| crystal | system | theory | remark | log10[uptake rate on Cu(111) / uptake rate on SiOCH] at 150 °C | log10[uptake rate on Cu(111) / uptake rate on SiOCH] at 250 °C | log10[uptake rate on Cu(111) / uptake rate on SiOCH] at 350 °C |
|---|---|---|---|---|---|---|
| bare Cu(111) vs. methylated a-SiO2 as a SiOCH model (2.8 nm⁻² Si-CH3, 1.4 nm⁻² OH) | initial uptake of bis(1-dimethylamino-2-propoxo)copper with no inhibitor, gas-phase precursor at a pressure of 10 Pa | transition-state theory on optB88-vdW//r2SCAN+rVV10 (no better than guessing on published processes) | r2SCAN+rVV10 missed its lab check on sticking probabilities; first steps on ideal surfaces, not a film's selectivity; one patch of a glass that a learned potential made; the slab may have a lower form; this approach missed its lab check on selectivity; uptake on Cu(111) may be too high | 0.0 | 0.0 | 0.0 |